Simulation summary

| Compound | Space group | Theory | Remark | Bulk modulus [GPa] |
|---|---|---|---|---|
| Pt₁₆ZrBi | No. 12 | PET-OMat-S (machine-learned potential) | - | 212 |
| Al2CS | I-42d | PBEsol | - | 117 |
| Mo₃Co₃Cu | No. 160 | SevenNet-0 (machine-learned potential) | - | 171 |
| BaCu₂Si | No. 160 | MACE-MPA-0 (machine-learned potential) | - | 47 |
| MoTiSn₂Se₈ | No. 12 | PET-OMat-S (machine-learned potential) | - | 27 |
| AlSbSSe₃ | No. 1 | MACE-MPA-0+D3(BJ) (machine-learned potential) | doubtful: it relaxed to a cell whose proportions differ from the given one's by over 8% | 23 |
| AuGaSTe | Cc | r2SCAN | - | 27 |
| HfAu₄Hg | No. 12 | MACE-MPA-0 (machine-learned potential) | doubtful: it relaxed to a cell whose proportions differ from the given one's by over 8% | 98 |
| GaSbO₄ | No. 30 | PET-OMat-S (machine-learned potential) | - | 178 |
| Cu₂CdSiS₃Se | No. 8 | MACE-MPA-0 (machine-learned potential) | - | 65 |
| Ta₄Sb₂AsP | No. 164 | r2SCAN | - | 146 |
| Mg2MnSe3 | Imm2 | PBEsol | - | 51 |
| FePdB₂ | No. 74 | MACE-MPA-0 (machine-learned potential) | - | 199 |
| RbTlP | No. 12 | PET-MAD-S 1.6 (machine-learned potential) | - | 25 |
| Al₂InGaSe₂S₂ | No. 1 | PET-OMat-S+D3(BJ) (machine-learned potential) | doubtful: it relaxed to a cell whose proportions differ from the given one's by over 8% | 22 |
| NbB | Pnma | PBEsol | - | 278 |